DFT results

cubic Li23Sr6 [Fm-3m], (1 1 1) surface plane, terminated by 3 Sr, with 3 Li beneath; r²SCAN; E_vac − EF 2.66 eV
cubic Cu2HfIn [Fm-3m], (1 1 1) surface plane, Cu-terminated, with Hf beneath; r²SCAN; E_vac − EF 5.00 eV
monoclinic VWP4 [Cm], (0 0 1) surface plane, terminated by half a plane of P, with P and W beneath; r²SCAN; E_vac − EF 5.00 eV
monoclinic BaCaAg [P21/c], (0 1 0) surface plane, Ca-terminated, with Ba beneath; r²SCAN; E_vac − EF 2.50 eV
tetragonal Fe2Al3 [I4/mmm], (1 0 1) surface plane, Al-terminated, with Al and Al beneath; r²SCAN; E_vac − EF 3.73 eV
tetragonal LaPt2Si2 [P4/nmm], (1 0 0) surface plane, LaPt2Si2-terminated, with LaPt2Si2 beneath; r²SCAN; E_vac − EF 3.99 eV
tetragonal Sr2Pb2EuCu3O8 [P4/mmm], (0 0 1) surface plane, terminated by half a plane of Cu, with PbO beneath; r²SCAN; E_vac − EF 4.11 eV
Ta3B2 [P4/mbm], (001) surface, ending in TaB2 over 2 Ta; r²SCAN; E_vac − EF 3.75 eV
Sc2NiGeSi [C2/m], (20-1) surface, ending in Sc over Si; r²SCAN; E_vac − EF 3.20 eV
monoclinic SrLa3Cr4O12 [Cm], (1 1 -1) surface plane, terminated by 1.5 O (out of 2 O), with 2 Cr, 2 O and La2O4 beneath; r²SCAN; E_vac − EF 4.94 eV
hexagonal La3ZrSb5 [P63/mcm], (10-10) surface plane, La-terminated, with Sb beneath; r2SCAN+rVV10; E_vac − EF 3.42 eV
SrIrPtSn2 [P4/nmm], (101) surface, ending in half a plane of Sr over PtSn; r²SCAN; E_vac − EF 3.12 eV
orthorhombic Ca3Au2Bi2 [Cmmm], (0 1 0) surface plane, Bi-terminated, with Ca beneath; r2SCAN+rVV10; E_vac − EF 4.34 eV
tetragonal LaIrPtAl2 [P4/nmm], (0 0 1) surface plane, La-terminated, with Al beneath; r²SCAN; E_vac − EF 2.38 eV
monoclinic La3BiO3 [C2/m], (1 0 -2) surface plane, terminated by 2 O, with O beneath; r²SCAN; E_vac − EF 2.91 eV
La2IrPdAs2O2 [P-4m2], (100) surface, ending in LaPdAsO over LaIrAsO; r²SCAN; E_vac − EF 3.32 eV
tetragonal MnFeAs [P4/nmm], (1 1 0) surface plane, Fe-terminated, with MnAs beneath; r²SCAN; E_vac − EF 4.04 eV
orthorhombic Mg5In6Sn [Immm], (0 1 1) surface plane, In-terminated, with Mg and In beneath; r²SCAN; E_vac − EF 3.93 eV
tetragonal Mn3Al5 [I4/mmm], (1 1 4) surface plane, Mn3Al5-terminated, with Mn3Al5 beneath; r²SCAN; E_vac − EF 4.46 eV
cubic C (carbon) [Fd-3m], (1 1 1) surface plane, C-terminated, with C beneath; r²SCAN; E_vac − EF 4.88 eV; vs measured: C (diamond, Fd-3m): work function = 4.8 eV (photoelectric)
hexagonal NbP (niobium phosphide) [P-6m2], (10-11) surface plane, P-terminated, with Nb beneath; r²SCAN; E_vac − EF 4.49 eV
hexagonal V3GaC2 [P63/mmc], (0001) surface plane, Ga-terminated, with V beneath; r²SCAN; E_vac − EF 4.38 eV
orthorhombic Fe7Co [Immm], (0 0 1) surface plane, FeCo-terminated, with 2 Fe beneath; r²SCAN; E_vac − EF 4.84 eV
Sm3TlC [Pm-3m], (100) surface, ending in Sm2C over SmTl; r²SCAN; E_vac − EF 3.19 eV